[PBEsol] CaBi2S2O2 (Cm): Voigt–Reuss–Hill shear modulus = 12.85 GPa, Young's modulus (Voigt–Reuss–Hill average) = 32.97 GPa, frequency of the highest optical mode at Γ in the computed cell = 426.7 cm⁻¹, isotropic Poisson ratio (VRH) = 0.283, polycrystalline longitudinal sound velocity = 2.710 km/s, polycrystalline shear wave velocity = 1.492 km/s
[AM05] AuPd2Zn (Cmmm): density of states within about 0.4 eV of the Fermi energy = 0.299 states/eV per atom
[r2SCAN] Ge3Pb2Sn3 (R3m): heat of formation = 0.1 eV/atom
[HSE06] CdPb5S2Se4 (P1): calculated VBM–CBM gap = 1.0 eV